{"formula": "one K adatom on unsupported monolayer 1H-MoS2 with both S sites of one vertical column occupied by O", "xc": "RPBE on r2SCAN+rVV10 geometries", "remark": "not checked against measurements", "E_b for penetration through the sheet, from the landing site [eV]": 9.76}
{"formula": "one S atom + pristine 1L-WSe2 (1H phase, no substrate)", "xc": "HSE06-D3(BJ) on r2SCAN+rVV10 geometries", "remark": "r2SCAN+rVV10 missed the one such barrier measured; bonds of the sheet break open; the guest pulls one of the sheet's atoms from its place; a trap on the path costs more to leave; the atom probably desorbs more easily than it passes; partly strain, at r2SCAN+rVV10's lattice constant", "ΔE‡ for passage through the sheet (from the landing site) [eV]": 4.23}
{"formula": "one Cs atom on freestanding single-layer graphene hosting a DV(555-777) defect", "xc": "RPBE on r2SCAN+rVV10 geometries", "remark": "not checked against measurements", "E_b for penetration through the sheet, from the landing site [eV]": 14.11}
{"formula": "one Ca atom on substrate-free monolayer 1H-MoSe2 with a Mo-centred vacancy including three of its first-shell Se atoms (cut from the top face)", "xc": "RPBE on r2SCAN+rVV10 geometries", "remark": "not checked against measurements; the saddle is unconfirmed; leaving the opening costs more", "penetration barrier from above, relative to the landing site [eV]": 0.98, "out-of-plane diffusion barrier across the sheet from the bottom side, from the landing site [eV]": 0.58}
{"formula": "one Si atom on free-standing monolayer h-BN with a four-atom hole (one N and its three neighbours) whose 6 rim atoms each carry one H", "xc": "HSE06-D3(BJ) on r2SCAN+rVV10 geometries", "remark": "r2SCAN+rVV10 missed the one such barrier measured; the atom probably desorbs more easily than it passes; assumes that the spin changes freely; partly strain, at r2SCAN+rVV10's lattice constant", "ΔE‡ for passage through the sheet (from the landing site) [eV]": 1.24}
{"formula": "one Re atom on free-standing monolayer h-BN with a four-atom hole (one N and its three neighbours) whose 6 rim atoms each carry one H", "xc": "RPBE on r2SCAN+rVV10 geometries", "remark": "not checked against measurements; a trap on the path costs more to leave; assumes that the spin changes freely", "E_b for penetration through the sheet, from the landing site [eV]": 1.56}
{"formula": "Co adatom on free-standing 1T-phase PtSe2 monolayer with a single Pt monovacancy", "xc": "r2SCAN+rVV10", "remark": "not checked against measurements; the top is a crossing of two electronic states; a trap on the path costs more to leave; from below, a trap on the path costs more to leave; leaving the opening costs more; this method shows no barrier at that structure", "penetration barrier from above, relative to the landing site [eV]": -0.03}
{"formula": "one Cs atom on free-standing monolayer 1H-TaS2 with O in place of one S of the upper face", "xc": "rev-vdW-DF2", "remark": "not checked against measurements", "penetration barrier from above, relative to the landing site [eV]": 8.82, "out-of-plane diffusion barrier across the sheet from the bottom side, from the landing site [eV]": 8.54}
{"formula": "one K atom on substrate-free monolayer 1H-MoSe2 with a Mo-centred vacancy including three of its first-shell Se atoms (cut from the top face)", "xc": "RPBE on r2SCAN+rVV10 geometries", "remark": "not checked against measurements", "penetration barrier from above, relative to the landing site [eV]": 2.62, "out-of-plane diffusion barrier across the sheet from the bottom side, from the landing site [eV]": 2.46}
{"formula": "free-standing monolayer 1H-MoS2 with a 21.8°, Mo-Mo-bonded 5-7 tilt boundary and one adsorbed Pb atom", "xc": "RPBE on r2SCAN+rVV10 geometries", "remark": "not checked against measurements", "E_b for penetration through the sheet, from the landing site [eV]": 4.81}
{"formula": "one Cl atom on free-standing single-layer 1H-WS2 with an opposite-face S divacancy of minimal separation", "xc": "r2SCAN+rVV10", "remark": "r2SCAN+rVV10 missed the one such barrier measured; bonds of the sheet break open; the atom probably desorbs more easily than it passes", "ΔE‡ for passage through the sheet (from the landing site) [eV]": 3.97}
{"formula": "pristine free-standing h-BN monolayer with one C atom on its surface", "xc": "r2SCAN+rVV10", "remark": "r2SCAN+rVV10 missed the one such barrier measured; bonds of the sheet break open; a trap on the path costs more to leave; the atom probably desorbs more easily than it passes; assumes that the spin changes freely", "ΔE‡ for passage through the sheet (from the landing site) [eV]": 1.95}
{"formula": "one Mg atom on free-standing monolayer 1T-PtSe2 with one Pt vacancy", "xc": "rev-vdW-DF2 on r2SCAN+rVV10 geometries", "remark": "not checked against measurements; may not be converged; a trap on the path costs more to leave; from below, a trap on the path costs more to leave; leaving the opening costs more", "out-of-plane diffusion barrier across the sheet from the bottom side, from the landing site [eV]": 1.01}
{"formula": "single Sc atom on free-standing ML 1T-HfS2 with a top-bottom S vacancy pair at the shortest possible separation", "xc": "RPBE on r2SCAN+rVV10 geometries", "remark": "not checked against measurements", "E_b for penetration through the sheet, from the landing site [eV]": 1.75}
{"formula": "single Ti atom on free-standing 1L 1H-MoS2 with one S vacancy in the upper face at ε = +2% (biaxial tension)", "xc": "RPBE on r2SCAN+rVV10 geometries", "remark": "not checked against measurements; assumes that the spin changes freely", "penetration barrier from above, relative to the landing site [eV]": 3.91, "out-of-plane diffusion barrier across the sheet from the bottom side, from the landing site [eV]": 1.84}
{"formula": "Sn adatom on free-standing O-doped 1H-MoSe2 monolayer (one upper-face Se replaced by O)", "xc": "r2SCAN+rVV10", "remark": "not checked against measurements; assumes that the spin changes freely", "penetration barrier from above, relative to the landing site [eV]": 4.37, "out-of-plane diffusion barrier across the sheet from the bottom side, from the landing site [eV]": 3.99}
{"formula": "one Sc atom on free-standing monolayer 1T-ZrS2 with two S vacancies, one in each face and as close as they can be", "xc": "rev-vdW-DF2 on r2SCAN+rVV10 geometries", "remark": "not checked against measurements; may not be converged; the empty opening is metastable; a trap on the path costs more to leave; the highest hop lies on one face, not in the crossing", "E_b for penetration through the sheet, from the landing site [eV]": 1.12}
{"formula": "Nb single atom on defective free-standing 1H-WS2 monolayer with a seven-atom vacancy (1 W + its 6 S neighbours)", "xc": "rev-vdW-DF2 on r2SCAN+rVV10 geometries", "remark": "not checked against measurements; the empty opening is metastable; leaving the opening costs more", "E_b for penetration through the sheet, from the landing site [eV]": 0.25}
{"formula": "Nb single atom + V_Se(top) in free-standing InSe monolayer", "xc": "HSE06+rVV10 on r2SCAN+rVV10 geometries", "remark": "not checked against measurements; a trap on the path costs more to leave; from below, a trap on the path costs more to leave; the highest hop lies on one face, not in the crossing; assumes that the spin changes freely", "penetration barrier from above, relative to the landing site [eV]": 1.60, "out-of-plane diffusion barrier across the sheet from the bottom side, from the landing site [eV]": 0.67}
{"formula": "single Hf atom on freestanding 1H-MoSe2 monolayer with two adjacent Se column vacancies (four Se atoms missing)", "xc": "rev-vdW-DF2 on r2SCAN+rVV10 geometries", "remark": "not checked against measurements; leaving the opening costs more", "E_b for penetration through the sheet, from the landing site [eV]": 1.04}